First-principles data

compound  space group  theory  formation energy from the elements [eV per atom]
monoclinic YMg5Al9C10  Cm  r2SCANh  -0.21
AlVO4  P3121  r2SCAN+D4  -2.85
CsZnSb  P63/mmc  r2SCAN+rVV10  -0.50
orthorhombic ScBeB4  Cmmm  DFT (r2SCAN)  -0.53
rhombohedral KTiTe2  R-3m  r2SCAN+rVV10  -1.03
hexagonal LaCuO2  P6_3/mmc  r2SCAN+U  -2.57
cubic Na4Ni2Si19  P4_232  hybrid DFT (HSE06)  0.13
orthorhombic KAg5Si3O9  P2_12_12_1  DFT (r2SCAN)  -1.71
osarsite (OsAsS)  P2_1/c  r2SCAN+rVV10  -0.45
monoclinic NaSbS2  C2/c  r2SCAN+rVV10  -0.81
Hg3ZnAu8O16  P-4  r2SCAN+rVV10  -0.39
hexagonal LiAl2  P6_3/mmc  DFT (r2SCAN)  -0.06